zirconium titanium nitride (Zr<sub>3</sub>Ti<sub>3</sub>N) (space group P1, no. 1) was studied in GGA-PBEsol, where its electronic density of states near the Fermi level (within about 0.4 eV) equals 1.115 states/eV per atom and its Zr<sub>6</sub>N–Ti<sub>6</sub>N mixing energy (P-31m endmembers as reference) equals 37.85 meV atom⁻¹.

Substitutional Al on the As site in ordered TaAs<sub>0.4</sub>P<sub>0.6</sub> (space group P-6m2, no. 187) (sublattice concentration 1/6) was studied in r2SCAN+SOC, where its electronic density of states near the Fermi level (within about 0.4 eV) equals 0.291 states/eV per atom.

Within HSE06+D3(BJ), substitutional Br on the Se site (next to 2 In, 1 Sb and 1 Se) in InSbSe<sub>4</sub> (space group P2/m, no. 10) (sublattice concentration 1/16) (remark: doubtful: it relaxed to a cell whose proportions differ from the given one's by over 8%) is found to have an electronic density of states near the Fermi level (within about 0.4 eV) of 0.165 states/eV per atom.

A neutral missing Ba atom in barium zirconium oxide (Ba<sub>2</sub>Zr<sub>6</sub>O<sub>13</sub>) (space group C2/m, no. 12) (cell size N<sub>atoms</sub> = 42) was studied in HISS, where its electronic density of states near the Fermi level (within about 0.4 eV) equals 0.010 states/eV per atom.

Substitutional Hf on the Ti site in 1T-titanium diselenide (doped with 11.1% hafnium) was studied in HLE17, where its electronic density of states near the Fermi level (within about 0.4 eV) equals 0.346 states/eV per atom.

Within r²SCAN, intermetallic EuZn (space group P4/mmm, no. 123) is found to have an electronic density of states near the Fermi level (within about 0.4 eV) of 1.971 states/eV per atom and a highest spin moment of any atom of 6.901 Bohr magnetons.

Within r2SCAN+rVV10, a neutral missing Pt atom (next to 6 Ag and 6 Pt) in intermetallic Pt<sub>7</sub>Ag<sub>5</sub> (space group C2/m, no. 12) (cell size N<sub>atoms</sub> = 36) is found to have an electronic density of states near the Fermi level (within about 0.4 eV) of 0.641 states/eV per atom.

Cd substituting for Sn in Pt6PdSn (space group P4/mmm) (1 in 4) was studied in HSE, where its electronic density of states near the Fermi level (within about 0.4 eV) equals 0.734 states/eV per atom.